DFT results

Ge₃Ga₃Sb₃SeS₂ (P31m, trigonal), under uniaxial strain of +1% in the [112̄0] direction by rVV10 (remark: without LO-TO splitting) -> highest phonon wavenumber at q = 0 (without LO–TO splitting) 266 cm-1
Ba₂MnTeO₆ (Fm3̄m, cubic), (001) in-plane biaxial strain of +1.5% by MACE-MPA-0 (machine-learned potential) (remark: not the ground state; without LO-TO splitting) -> highest phonon wavenumber at q = 0 (without LO–TO splitting) 656 cm-1